DFT results

We ran SCAN on Sr2PbZrO6 (space group Fm-3m) (remark: without LO-TO splitting) and found that its highest zone-center phonon frequency is 823 cm⁻¹.